| compound | space group | system | theory | remark | surface energy γ [J m⁻²] | experiment |
|---|---|---|---|---|---|---|
| InGaNAs(11-20) | R3m | film 7.6 angstroms in thickness | DFT-PBE | - | 0.5 | - |
| Ti3MoN2 | Imm2 | (100) surface, 4.1 Å film | DFT (r2SCAN) | - | 1.9 | - |
| In2NP(11-20) | P3m1 | film 5.8 angstroms in thickness | PET-OMAD-S (machine-learned potential) | - | 0.6 | - |
| PbSiGe2(11-20) | R3m | film 8.3 angstroms in thickness | MS2 | doubtful: it includes the strain energy of another functional's geometry | 0.8 | - |
| Zr5Te4 | I4/m | (110) surface, 15.2 Å film | PET-OMAD-S (machine-learned potential) | - | 0.6 | - |
| Ba2Ni5Ge4(100) | C2/m | film 5.4 angstroms in thickness | DFT-PBEsol | - | 1.1 | - |
| TlAuP2(11-20) | R3m | film 4.0 angstroms in thickness | DFT (r2SCAN) | doubtful: it includes the strain energy of another functional's geometry | 0.4 | - |
| stishovite (SiO2) | - | (100)-oriented surface, film 4.2 angstroms in thickness | RPBE | - | 0.9 | SiO2 (phase not stated): mean surface energy 0.3 J/m² |
| In2AlAsSb2(11-20) | P3m1 | film 9.0 angstroms in thickness | DFT-PBE | - | 0.4 | - |
| ferroelectric LiTaO3 | R3c | (11-20) surface, 7.7 Å film | DFT-PBE | doubtful: it includes the strain energy of another functional's geometry | 1.3 | - |
| ordered Sc0.5Al0.5N(11-20) | P3m1 | film 10.0 angstroms in thickness | PET-OMat-S (machine-learned potential) | - | 1.3 | - |
| W3Mo | R-3m | (0001) surface, 3.7 Å film | MACE-MPA-0 (machine-learned potential) | - | 3.3 | - |